With HSE, we obtain for ordered AgScTe1.5Se0.5 in No. 7 a density of 4.878 g/cm³, a mean distance to the nearest neighbour of 2.691 Å, a lattice constant a of 7.392 Å, a lattice constant b of 7.840 Å, a lattice constant c of 11.62 Å and a β of the conventional cell of 129.1 °.
Calculations on ScGe2SbTe5 in P3m1 with r2SCAN+rVV10 yield a density of 6.036 g/cm³, a mean distance to the nearest neighbour of 2.923 Å, a lattice constant a of 4.205 Å, a lattice constant c of 17.07 Å and a mean distance from the Sb site to its 6 nearest neighbours of 3.100 Å.
Calculations on Pt2FePd in No. 44 with GGA-PBEsol yield a density of 15.96 g/cm³, a mean distance to the nearest neighbour of 2.590 Å, a lattice constant a of 2.747 Å, a lattice constant b of 4.572 Å, a lattice constant c of 9.156 Å and a mean distance from the Pd site to its 2 nearest neighbours of 2.577 Å.
Calculations on K3BrI2 in Imm2 with GGA-PBEsol yield a density of 2.214 g/cm³, a mean distance to the nearest neighbour of 3.247 Å, a lattice constant a of 5.417 Å, a lattice constant b of 16.38 Å, a lattice constant c of 7.622 Å and a mean distance from the K site to its 4 nearest neighbours of 3.324 Å.